Simulation summary

Q: What does DFT-LDA give for LaSr (P-6m2) (keeping the CaLa lattice)?
A: The density of states within about 0.2 eV of the Fermi level is 1.614 states/eV per atom and the mean Fermi velocity is 2.447 10⁵ m/s.